First-principles data

Formula; Symmetry; System; Method; Calculated electronic band gap [eV]
PdNi2P; Cmcm; (010) surface, 8.3 Å film; HSE03; 0.00
SrScAs; P4/nmm; (100) surface, 19.1 Å film; r²SCAN+D3(BJ)-ATM; 0.00
Ca1 In1 N1; P4/nmm, #129; -; HSE06; 0.00
Ga2 La1 Pt1; Cmcm, #63; -; HSE06; 0.00